| Formula | Case | Functional | Remark | Result |
|---|---|---|---|---|
| gaseous SbO2Cl | name: chlorodioxoantimony | ωB97X-D3(BJ) | - | Hirshfeld atomic charge of Sb 0.84 e; Hirshfeld charge q(O) per atom -0.38 e; Hirshfeld atomic charge of Cl -0.08 e |
| gaseous SbF5 | name: antimony pentafluoride | ωB97X-D3(BJ) | - | Hirshfeld atomic charge of Sb 0.97 e; lowest Hirshfeld (stockholder) charge at any one fluorine centre -0.20 e; Hirshfeld charge of the most positive fluorine atom -0.18 e |
| gaseous SbHCl⁺ | singlet, cation of: chlorohydridoantimony | ωB97X-D3(BJ) | - | Hirshfeld atomic charge of Sb 0.93 e; Hirshfeld atomic charge of H 0.01 e; Hirshfeld atomic charge of Cl 0.06 e |
| gaseous SbHF⁻ | singlet, anion of: fluorohydridoantimony | ωB97X-D3(BJ) | - | Hirshfeld atomic charge of Sb -0.49 e; Hirshfeld atomic charge of H -0.13 e; Hirshfeld atomic charge of F -0.38 e |
| gaseous SbCl2(NMe2)⁻ | doublet, anion of: dichloro(dimethylamido)antimony | ωB97X-D3(BJ) | - | Hirshfeld atomic charge of Sb 0.22 e; lowest Hirshfeld (stockholder) charge at any one chlorine centre -0.47 e; Hirshfeld charge of the most positive chlorine atom -0.46 e; dimethylamido ligand charge (Hirshfeld) -0.30 e; Sb Hirshfeld spin population 0.79; Hirshfeld atomic spin population of each Cl 0.05 |
| gaseous SbF2Cl | name: chlorodifluoroantimony | ωB97X-D3(BJ) | - | Hirshfeld atomic charge of Sb 0.66 e; Hirshfeld charge q(F) per atom -0.25 e; Hirshfeld atomic charge of Cl -0.16 e |
| gaseous SbCl | name: antimony monochloride | ωB97X-D3(BJ) | - | Hirshfeld atomic charge of Sb 0.19 e; Hirshfeld atomic charge of Cl -0.19 e; Sb Hirshfeld spin population 1.83; Cl Hirshfeld spin population 0.17 |
| gaseous SbCl2 | name: antimony dichloride | ωB97X-D3(BJ) | - | Hirshfeld atomic charge of Sb 0.36 e; Hirshfeld charge q(Cl) per atom -0.18 e; Sb Hirshfeld spin population 0.84; Hirshfeld atomic spin population of each Cl 0.08 |
| gaseous SbF2Br⁺ | doublet, cation of: bromodifluoroantimony | ωB97X-D3(BJ) | - | Hirshfeld atomic charge of Sb 0.94 e; Hirshfeld charge q(F) per atom -0.18 e; Hirshfeld atomic charge of Br 0.42 e; Sb Hirshfeld spin population 0.01; Hirshfeld atomic spin population of each F 0.01; Br Hirshfeld spin population 0.98 |
| gaseous SbBr3⁻ | doublet, anion of: antimony tribromide | ωB97X-D3(BJ) | - | Hirshfeld atomic charge of Sb 0.18 e; lowest Hirshfeld (stockholder) charge at any one bromine centre -0.47 e; Hirshfeld charge of the most positive bromine atom -0.25 e; Sb Hirshfeld spin population 0.81; lowest integrated spin density on a single Br atom (Hirshfeld partitioning) 0.06; maximum Hirshfeld net spin (α − β) at any one bromine centre 0.07 |
| gaseous SbH2(NHMe)⁺ | doublet, cation of: dihydrido(methylamido)antimony | ωB97X-D3(BJ) | - | Hirshfeld atomic charge of Sb 0.57 e; Hirshfeld charge on each terminal H atom bonded to the central Sb 0.00 e; Hirshfeld charge on the methylamido ligand 0.43 e; Sb Hirshfeld spin population 0.12; Hirshfeld spin population on each terminal H atom bonded to the central Sb 0.03; Hirshfeld spin population on the methylamido ligand 0.82 |
| gaseous Sb(vinyl) | name: vinylantimony | ωB97X-D3(BJ) | - | Hirshfeld atomic charge of Sb 0.13 e; Hirshfeld charge on the vinyl group -0.12 e; Sb Hirshfeld spin population 1.81; Hirshfeld α − β electron population of the CH=CH₂ ligand 0.19 |
| gaseous SbCl2⁻ | singlet, anion of: antimony dichloride | ωB97X-D3(BJ) | a ground state's spin is unsure | Hirshfeld atomic charge of Sb -0.27 e; Hirshfeld charge q(Cl) per atom -0.37 e |
| gaseous SbF⁻ | doublet, anion of: antimony monofluoride | ωB97X-D3(BJ) | - | Hirshfeld atomic charge of Sb -0.63 e; Hirshfeld atomic charge of F -0.38 e; Sb Hirshfeld spin population 0.95; F Hirshfeld spin population 0.05 |
| gaseous SbH2(SiH3) | name: dihydrido(silyl)antimony | ωB97X-D3(BJ) | - | Hirshfeld atomic charge of Sb 0.10 e; Hirshfeld charge on each terminal H atom bonded to the central Sb -0.05 e; net charge on the silyl ligand from Hirshfeld analysis -0.01 e |
| gaseous SbCl2(SMe)⁻ | doublet, anion of: dichloro(methanethiolato)antimony | ωB97X-D3(BJ) | - | Hirshfeld atomic charge of Sb 0.14 e; lowest Hirshfeld (stockholder) charge at any one chlorine centre -0.45 e; Hirshfeld charge of the most positive chlorine atom -0.44 e; Hirshfeld charge on the methanethiolato ligand -0.25 e; Sb Hirshfeld spin population 0.79; lowest integrated spin density on a single Cl atom (Hirshfeld partitioning) 0.04 |